DFT results

| formula | space group | system | functional | remark | result |
|---|---|---|---|---|---|
| Rh | Fm-3m, #225 | interstitial F at the 1/2⟨110⟩ 60° dislocation, Burgers vector 1/2⟨110⟩, line along ⟨110⟩, glide plane (111), one defect per 8.0 Å of line | DFT-PBEsol | the same calculation in r2SCAN missed its lab check in other metals | segregation energy to the dislocation, sign chosen so that positive means attraction 2.29 eV |
| GaAs | F-43m, #216 | Si on Ga's site at the As core of the 90° Shockley partial, Burgers vector 1/6⟨112⟩, line along ⟨110⟩, glide plane (111), core structure: glide set, with the double-period reconstruction, one defect per 16.0 Å of line | HSE06 on r2SCAN geometries | the same calculation in r2SCAN missed its lab check in Si; includes the potential of a charged line, which depends on the cell | defect–dislocation interaction energy at defect charge q = +1, with attraction counted as positive 0.04 eV |